DFT results

1. PbO2 (Fm-3m, No. 225), (210) surface: r²SCAN+rVV10 (remark: perhaps lowered by a distortion) surface energy γ 1.0 J m⁻²
2. NaCaNi2Ti8N12 (C2/m), (711) surface: r2SCAN meta-GGA surface energy γ 1.1 J m⁻²
3. MoV (Fd-3m, No. 227), (210) surface: r2SCAN meta-GGA surface energy γ 3.2 J m⁻²
4. MnW2B2 (P4/mbm, No. 127), (201) surface: r2SCAN meta-GGA surface energy γ 3.1 J m⁻²
5. FeMoGe (F-43m, No. 216), (110) surface, spin-paired calculation: r²SCAN+rVV10 surface energy γ 3.0 J m⁻²
6. Ga2O3 (C2/m), (311) surface: r2SCAN meta-GGA (remark: perhaps lowered by a distortion) surface energy γ 0.6 J m⁻²
7. A15 Nb3Si, (221) surface: r2SCAN meta-GGA surface energy γ 2.2 J m⁻²
8. Sr4Y4Mn2Fe3Zr3O24 (Cc), (20-1) surface: r2SCAN meta-GGA surface energy γ 1.3 J m⁻²
9. Ca5P3 (P63/mcm), (10-12) surface: r²SCAN+rVV10 surface energy γ 0.8 J m⁻²
10. MnVF4 (Cmmm), (110) surface: r²SCAN+U surface energy γ 0.8 J m⁻²
11. Fe5Mn2 (P-1, No. 2), (-221) surface: r2SCAN meta-GGA surface energy γ 2.2 J m⁻²
12. Th3P4-type Zr3N4, (100) surface: r2SCAN meta-GGA surface energy γ 2.1 J m⁻²
13. corundum-type Co2O3, (10-14) surface, spin-paired calculation: r2SCAN meta-GGA surface energy γ 2.5 J m⁻²
14. BaSiP2O8 (C2/m, No. 12), (112) surface: r2SCAN meta-GGA surface energy γ 0.8 J m⁻²
15. Mg2GeS4 (Pnma), (100) surface: r2SCAN meta-GGA surface energy γ 0.5 J m⁻²
16. VTiNd2O6 (C2/m, No. 12), (111) surface: r2SCAN meta-GGA surface energy γ 1.3 J m⁻²